Zr6RhSb2 [P31m], indium incorporated on the antimony sublattice (InSb), on 1 of 6 sublattice sites / GGA-PBEsol / density of states N(E) averaged over approximately EF ± 0.4 eV 0.898 states/eV per atom
Ca2Zn3Al [P63/mmc] / r2SCAN meta-GGA / density of states N(E) averaged over approximately EF ± 0.4 eV 0.371 states/eV per atom
LaYRh2Ge4 [C2/m], Si substituting for Ge (site 2 of 3), 1 in 16 / r2SCAN+SOC / density of states N(E) averaged over approximately EF ± 0.4 eV 0.399 states/eV per atom
Hf3Co [Cmcm], neutral hafnium monovacancy (VHf) (14-fold site), 24-atom host supercell / SOGGA / density of states N(E) averaged over approximately EF ± 0.4 eV 1.169 states/eV per atom